Calculated properties

We ran r2SCAN on Ti6CoGe2 (P-62m) and found that its density of states at the Fermi level is 0.71 per eV per atom.